Relaxed structures from a DFT study of a C vacancy near the interface of nitrided SiO2 on the polar faces of 4H-SiC

They can include metastable forms and reference structures, such as a clean host or a free molecule. Learned potentials proposed many of the starting structures, and made any amorphous part.

A periodic cell (C165H6N26O124Si244, charge +2), relaxed in HSE06:
565
Lattice="10.6704 11.089 0 -11.524 11.089 0 -0.4669 -0.38 26.8402" pbc="T T T"
Si 5.046 7.87 0.366
C 3.234 7.273 0.599
C -3.54 11.789 0.561
C 7.563 11.781 0.556
C -5.153 17.569 0.639
C 0.198 7.95 0.709
C -9.492 13.149 0.727
C 1.601 13.143 0.723
C 2.86 18.374 0.696
C -0.235 19.027 0.674
C -0.961 2.943 0.812
C -4.76 6.51 0.756
N 5.401 9.514 0.805
C -1.401 14.025 0.817
C 1.219 5.062 0.896
N -2.721 8.785 0.915
N 8.372 8.783 0.891
N -5.691 9.562 0.891
N -0.556 10.967 0.923
N 10.546 10.968 0.913
N -6.518 12.466 0.946
C 0.781 16.144 0.876
N -1.847 5.818 1.026
N -8.647 10.245 0.958
N 2.45 10.24 0.954
N 4.578 12.436 0.951
N -4.439 14.703 1.006
N 6.667 14.685 0.991
N -7.331 15.376 0.984
N 3.765 15.359 0.993
N -2.291 16.915 1.033
Si -6.072 7.848 1.298
Si 1.991 8.55 1.338
Si -1.056 9.288 1.327
Si -3.996 10.005 1.276
Si 7.115 9.994 1.254
Si -1.801 12.221 1.327
Si 9.308 12.222 1.319
Si 1.564 19.632 1.335
Si -1.469 20.377 1.303
Si 0.768 3.33 1.444
Si -2.322 4.132 1.449
Si 2.955 5.514 1.43
Si -3.054 7.073 1.419
Si 4.122 10.74 1.367
Si -6.958 10.751 1.38
Si -9.942 11.409 1.373
Si 1.14 11.415 1.372
Si -4.845 12.988 1.37
Si 6.256 12.983 1.368
Si -7.765 13.669 1.378
Si 3.329 13.668 1.378
Si 0.334 14.418 1.437
Si -5.692 15.869 1.437
Si 5.413 15.861 1.449
Si 2.516 16.6 1.436
Si -3.481 18.17 1.393
Si -0.167 6.248 1.488
Si -2.752 15.22 1.452
Si -0.592 17.336 1.474
C -6.108 7.771 3.209
C 2.032 8.475 3.234
C -0.961 9.234 3.23
C -3.967 10.031 3.2
C 7.088 10.007 3.182
C 4.168 10.684 3.25
C -1.841 12.221 3.227
C 9.249 12.217 3.221
C 1.557 19.582 3.231
C -1.41 20.324 3.212
C 0.75 3.338 3.307
C -2.267 4.085 3.312
C 2.906 5.603 3.298
C -0.119 6.288 3.335
C -3.12 7.055 3.29
C -6.957 10.734 3.262
C -9.948 11.467 3.259
C 1.158 11.458 3.259
C 6.282 12.937 3.255
C -4.817 12.955 3.257
C -7.81 13.689 3.269
C 3.291 13.662 3.269
C 0.318 14.417 3.301
C -2.698 15.178 3.314
C 5.426 15.914 3.312
C -5.675 15.967 3.302
C 2.45 16.646 3.302
C -0.562 17.376 3.324
C -3.598 18.148 3.269
Si 0.301 1.601 3.898
Si 2.459 3.828 3.928
Si -0.554 4.56 3.937
Si -3.544 5.328 3.934
Si 1.582 6.784 3.929
Si -1.413 7.536 3.922
Si -4.403 8.298 3.873
Si 6.724 8.311 3.937
Si -7.392 9.003 3.872
Si 3.692 9.016 3.947
Si 0.728 9.739 3.891
Si -2.259 10.486 3.864
Si 8.837 10.481 3.855
Si -5.251 11.23 3.894
Si 5.85 11.235 3.898
Si 2.859 11.946 3.904
Si -8.238 11.956 3.904
Si -0.128 12.691 3.897
Si -3.117 13.44 3.905
Si 7.978 13.442 3.903
Si -6.104 14.183 3.911
Si 4.999 14.178 3.91
Si 2.026 14.911 3.922
Si -0.978 15.646 3.933
Si -3.965 16.415 3.938
Si 4.152 17.15 3.915
Si 1.158 17.873 3.916
Si -1.844 18.63 3.911
Si 0.294 20.825 3.881
Si 4.572 6.038 3.993
C 0.298 1.606 5.782
C 2.448 3.84 5.802
C -0.551 4.568 5.809
C -3.543 5.324 5.809
C 4.579 6.066 5.832
C 1.586 6.79 5.809
C -1.413 7.536 5.801
C -4.406 8.283 5.775
C 6.69 8.283 5.799
C -7.392 9.004 5.775
C 3.71 9.001 5.808
C 0.731 9.73 5.779
C -2.262 10.478 5.762
C 8.828 10.477 5.753
C -5.251 11.228 5.788
C 5.847 11.225 5.788
C -8.236 11.965 5.791
C 2.867 11.954 5.79
C -0.125 12.691 5.782
C -3.112 13.438 5.791
C 7.983 13.439 5.789
C -6.092 14.19 5.792
C 5.004 14.181 5.793
C 2.02 14.919 5.8
C -0.976 15.655 5.806
C -3.969 16.414 5.809
C 4.15 17.151 5.797
C 1.156 17.878 5.8
C -1.847 18.624 5.79
C 0.294 20.823 5.773
Si 0.731 3.334 6.415
Si -2.269 4.085 6.414
Si 2.86 5.561 6.44
Si -0.137 6.302 6.421
Si -3.124 7.05 6.426
Si -6.107 7.783 6.422
Si 1.994 8.506 6.447
Si -0.984 9.255 6.42
Si -3.971 9.997 6.413
Si 7.129 10.012 6.427
Si -6.959 10.727 6.418
Si 4.145 10.739 6.436
Si -9.945 11.457 6.403
Si 1.154 11.456 6.407
Si -1.834 12.195 6.402
Si 9.261 12.2 6.399
Si -4.816 12.946 6.423
Si 6.279 12.954 6.426
Si -7.797 13.689 6.419
Si 3.301 13.689 6.416
Si 0.31 14.42 6.414
Si -2.687 15.167 6.415
Si -5.661 15.904 6.446
Si 5.422 15.914 6.427
Si 2.448 16.65 6.418
Si -0.555 17.39 6.413
Si -3.539 18.128 6.439
Si 1.578 19.6 6.426
Si -1.409 20.346 6.415
Si 4.993 7.785 6.462
C -1.409 1.102 8.271
C 0.736 3.336 8.289
C -2.272 4.089 8.28
C -5.252 4.821 8.31
C 2.877 5.562 8.304
C -0.135 6.309 8.29
C -3.118 7.045 8.313
C -6.107 7.777 8.309
C 4.992 7.778 8.328
C -9.094 8.511 8.319
C 2.004 8.51 8.33
C -0.978 9.26 8.307
C -3.972 9.994 8.301
C 7.125 9.995 8.307
C -6.96 10.726 8.309
C 4.14 10.727 8.318
C -9.941 11.452 8.277
C 1.158 11.452 8.279
C -1.835 12.192 8.274
C -4.82 12.952 8.307
C 6.278 12.951 8.308
C -7.791 13.693 8.29
C 3.306 13.691 8.289
C 0.309 14.425 8.289
C -2.698 15.178 8.28
C -5.676 15.91 8.319
C 2.45 16.651 8.292
C -0.563 17.398 8.284
C -3.545 18.133 8.318
C -1.408 20.349 8.303
Si -1.006 2.837 8.866
Si -3.968 3.595 8.939
Si 1.159 5.094 8.896
Si -1.833 5.805 8.937
Si -4.828 6.547 8.946
Si -2.687 8.772 8.942
Si -5.679 9.494 8.948
Si -11.641 10.983 8.936
Si -0.544 10.983 8.938
Si -3.538 11.717 8.936
Si 7.56 11.722 8.94
Si -6.528 12.453 8.941
Si 4.57 12.459 8.946
Si -9.49 13.165 8.888
Si 1.608 13.167 8.889
Si -1.431 13.925 8.867
Si -4.391 14.678 8.944
Si 0.737 16.185 8.889
Si -2.254 16.891 8.938
Si -3.11 19.862 8.946
Si -7.811 7.278 8.957
Si 3.284 7.278 8.973
Si 0.286 8.021 8.96
Si 5.421 9.499 8.961
Si -8.668 10.234 8.956
Si 2.427 10.237 8.963
Si -7.381 15.413 8.958
Si 3.716 15.417 8.95
Si -5.25 17.633 8.959
Si -0.135 19.11 8.953
C -1.013 2.835 10.71
C -9.478 13.155 10.744
C 1.619 13.156 10.744
C -1.44 13.924 10.711
C 0.738 16.198 10.746
C -3.96 3.598 10.828
C 1.164 5.108 10.75
C -1.826 5.801 10.832
C -4.823 6.545 10.837
C -2.683 8.78 10.831
C -5.685 9.484 10.844
C -11.633 10.992 10.836
C -0.536 10.993 10.838
C -3.537 11.723 10.828
C 7.561 11.723 10.83
C -6.532 12.455 10.831
C 4.565 12.456 10.833
C -4.386 14.686 10.83
C -2.252 16.89 10.833
C -5.249 17.633 10.844
C -3.11 19.869 10.832
C -7.819 7.27 10.859
C 3.279 7.27 10.867
C 0.277 8.018 10.861
C 5.413 9.485 10.85
C -8.675 10.229 10.862
C 2.423 10.23 10.866
C -7.377 15.417 10.858
C 3.719 15.418 10.854
C -0.149 19.107 10.856
Si 0.731 3.333 11.142
Si 0.305 14.425 11.141
Si -1.388 1.145 11.436
Si -2.232 4.064 11.437
Si -3.108 7.049 11.435
Si -1.816 12.234 11.436
Si -4.825 12.961 11.441
Si 6.272 12.964 11.442
Si -2.658 15.153 11.439
Si -3.532 18.138 11.438
Si -5.233 4.823 11.479
Si 2.842 5.539 11.495
Si -0.123 6.276 11.492
Si -6.113 7.751 11.493
Si 4.985 7.751 11.5
Si -9.113 8.495 11.485
Si 1.982 8.496 11.49
Si -0.981 9.283 11.477
Si -3.98 10 11.453
Si 7.119 10.002 11.458
Si -6.958 10.726 11.461
Si 4.139 10.729 11.465
Si -9.935 11.484 11.503
Si 1.161 11.486 11.505
Si -7.821 13.688 11.463
Si 3.276 13.692 11.463
Si -5.659 15.91 11.483
Si 2.417 16.63 11.49
Si -0.547 17.366 11.489
Si -1.406 20.371 11.476
C 0.733 3.329 12.863
C 0.306 14.419 12.863
C -1.371 1.173 13.33
C -3.098 7.061 13.296
C -3.99 10.011 13.336
C 7.108 10.011 13.338
C -6.962 10.712 13.348
C 4.136 10.714 13.349
C -1.798 12.262 13.33
C -4.842 12.975 13.306
C 6.256 12.976 13.307
C -3.525 18.15 13.297
C -2.194 4.051 13.35
C -5.191 4.833 13.391
C 2.822 5.502 13.425
C -0.129 6.253 13.44
C -6.13 7.721 13.411
C 4.967 7.722 13.414
C -9.131 8.484 13.366
C 1.966 8.487 13.369
C -0.987 9.316 13.382
C -7.838 13.702 13.367
C 3.26 13.704 13.367
C -2.621 15.14 13.352
C -5.619 15.921 13.392
C 2.396 16.592 13.424
C -0.556 17.342 13.438
C -1.413 20.404 13.381
C -9.933 11.507 13.486
C 1.163 11.509 13.486
Si 0.357 1.841 13.887
Si -2.691 2.36 13.921
Si 2.208 3.736 13.881
Si -0.374 4.382 13.892
Si -3.431 5.334 13.919
Si -7.415 8.982 13.925
Si 3.683 8.986 13.925
Si -2.297 10.557 13.942
Si 8.801 10.557 13.943
Si -5.271 11.252 13.943
Si 5.827 11.254 13.944
Si -0.07 12.932 13.887
Si -3.119 13.448 13.921
Si 1.782 14.826 13.88
Si -0.801 15.472 13.892
Si -3.859 16.422 13.92
Si -1.42 7.586 13.953
Si -4.399 8.265 13.965
Si 6.699 8.266 13.967
Si -8.191 11.978 14.002
Si 2.906 11.981 14.001
Si -6.105 14.217 13.988
Si 4.993 14.219 13.989
Si -1.846 18.674 13.952
Si -6.547 5.962 14.054
Si 4.549 5.961 14.053
Si 1.565 6.735 14.08
Si -10.379 9.744 14.063
Si 0.716 9.747 14.064
Si 1.138 17.822 14.081
C 0.732 3.299 15.176
C 0.306 14.39 15.176
H -4.385 8.261 15.444
H 6.713 8.261 15.447
O -3.129 5.457 15.529
O -7.613 8.939 15.545
O 3.486 8.947 15.545
O -3.563 16.549 15.53
O -2.709 2.195 15.558
O -2.551 10.744 15.574
O 8.546 10.745 15.574
O -7.885 12.061 15.623
O 3.212 12.063 15.622
O -3.137 13.283 15.558
O 4.54 5.672 15.69
N -1.586 7.782 15.665
N -5.225 11.506 15.683
N 5.872 11.507 15.684
N -6.155 14.195 15.747
N 4.945 14.197 15.75
O 4.122 16.763 15.692
N -2.016 18.872 15.663
N 0.737 9.434 15.808
N 0.311 20.517 15.805
N 1.636 6.805 15.856
N 1.203 17.887 15.858
Si -3.604 11.849 16.186
Si 7.493 11.851 16.186
H 0.716 3.271 16.263
Si -8.968 8.439 16.283
Si 2.131 8.448 16.282
Si -6.47 12.557 16.286
Si 4.626 12.559 16.286
H 0.289 14.362 16.263
Si -2.099 6.324 16.424
Si -2.531 17.416 16.424
O -0.727 5.451 16.693
Si -0.615 8.782 16.692
Si -6.515 15.585 16.727
Si 4.59 15.588 16.734
O -1.163 16.539 16.691
Si -1.041 19.869 16.689
Si 0.617 6.267 17.169
Si 0.182 17.351 17.174
O -4.967 5.185 17.705
O -2.862 6.771 17.745
O 0.036 7.691 17.717
O -5.401 16.273 17.694
O -3.298 17.866 17.743
O -0.399 18.776 17.716
O -8.519 8.439 17.811
O 2.59 8.451 17.809
O -1.309 9.704 17.824
O -3.61 11.964 17.766
O 7.486 11.967 17.765
O -7.593 15.021 17.842
O 3.51 15.023 17.847
O -1.732 20.796 17.816
O -6.618 12.608 17.902
O 4.468 12.603 17.901
Si -4.214 6.36 18.512
Si -4.642 17.433 18.511
O 1.171 5.672 18.598
O 0.719 16.748 18.605
O -5.126 7.687 18.68
O 5.974 7.669 18.715
O 0.29 0.666 18.836
O -0.145 11.755 18.844
Si -7.516 13.676 18.754
Si 3.573 13.673 18.753
O -8.995 13.081 18.982
O 2.085 13.09 18.972
Si -1.081 10.479 19.216
Si -1.499 21.568 19.209
Si -8.63 8.855 19.35
Si 2.477 8.874 19.343
O -5.07 10.345 19.314
O 6.037 10.339 19.312
Si -3.9 11.47 19.264
Si 7.204 11.469 19.263
O -9.023 10.422 19.387
O 2.08 10.437 19.383
Si -9.794 11.833 19.576
Si 1.297 11.841 19.576
Si -5.561 8.843 19.727
Si 5.542 8.844 19.738
O -2.523 10.835 19.776
O 8.581 10.83 19.767
O -3.65 5.837 19.928
O -4.08 16.866 19.908
Si 0.694 6.401 20.004
O -7.149 8.772 19.974
O 3.953 8.781 19.982
Si 0.254 17.467 20.022
O -0.934 6.212 20.119
O 1.437 7.859 20.077
O -4.104 12.811 20.143
O 6.995 12.802 20.147
O -1.385 17.305 20.135
O 1.006 18.924 20.084
O -6.881 13.883 20.222
O 4.201 13.852 20.224
O -0.378 9.822 20.564
O -0.8 20.912 20.558
Si -2.283 5.518 20.726
Si -2.72 16.586 20.732
O -2.182 3.891 20.816
O -2.581 14.964 20.861
O -4.88 8.462 21.134
O 6.22 8.489 21.16
O -10.1 11.961 21.177
O 0.998 11.955 21.181
Si -3.176 2.713 21.324
Si -3.585 13.78 21.339
O 1.226 5.709 21.386
O 0.755 16.751 21.395
Si -6.365 13.682 21.73
Si 4.697 13.677 21.744
Si -10.886 10.684 21.824
Si 0.211 10.68 21.827
O 6.115 14.445 21.901
O -4.953 14.46 21.916
O 7.566 10.529 22.139
O -2.496 6.096 22.213
O -3.473 10.403 22.171
O -6.066 12.147 22.162
O 4.99 12.136 22.19
O -3.016 17.181 22.203
O -2.412 1.892 22.502
Si -4.478 9.193 22.496
Si 6.649 9.266 22.486
O -2.86 12.91 22.5
O -0.573 0.054 22.765
O -9.843 9.919 22.805
O 1.267 9.907 22.802
O -0.983 11.128 22.793
O -7.489 14.195 22.766
O 3.553 14.191 22.75
Si 1.367 5.774 22.974
Si -2.542 11.405 23.008
Si 8.555 11.47 22.992
Si 0.844 16.863 22.996
O -5.756 9.802 23.268
O 5.364 9.787 23.323
O 2.572 6.815 23.435
O -3.75 8.129 23.423
O 7.49 8.262 23.396
Si -3.8 17.772 23.446
O 1.844 4.333 23.483
Si -3.349 6.583 23.471
Si -6.229 11.312 23.538
O 1.408 15.463 23.542
O 1.871 18.014 23.465
Si 4.874 11.308 23.569
O -5.291 17.088 23.6
O -4.676 5.683 23.686
O -0.558 17.181 23.735
O 0.057 6.207 23.808
O 3.324 11.242 23.942
O -7.791 11.303 23.865
Si 3.182 3.628 24.006
Si 2.757 14.746 24.027
Si 2.021 10.347 24.165
Si -9.054 10.356 24.153
O -2.897 11.101 24.578
O 8.203 11.135 24.558
O 4.159 4.714 24.75
O -6.523 7.293 24.661
Si -5.8 5.85 24.823
O -2.41 6.521 24.764
Si -8.114 7.519 24.787
O -5.383 11.948 24.789
O 5.722 11.964 24.804
O 3.779 15.752 24.775
O -2.945 17.567 24.78
Si 5.321 5.786 24.877
Si 2.855 7.461 24.859
O 2.518 9 24.93
O -8.522 9.057 24.928
Si -0.927 6.072 25.1
O -9.996 11.227 25.132
O 1.083 11.211 25.143
O -8.87 13.635 25.076
O 2.213 13.616 25.057
Si -1.437 17.122 25.088
O -0.04 2.167 25.227
O -0.484 13.248 25.231
O -2.811 2.387 25.373
O 4.508 7.259 25.372
O -3.261 13.449 25.37
O -1.059 4.486 25.464
Si -3.923 11.944 25.518
Si 7.191 11.974 25.515
O -1.567 15.553 25.494
Si 1.433 1.651 25.689
Si 0.996 12.742 25.683
Si -1.343 2.93 25.832
Si -1.798 13.991 25.838
O 2.24 6.624 26.097
O 2.108 17.806 26.135
O -0.777 18.224 26.122
O -4.99 5.877 26.217
O -0.351 7.189 26.158
O -5.258 16.716 26.16
H 0.789 4.682 26.648
H 0.351 15.773 26.626
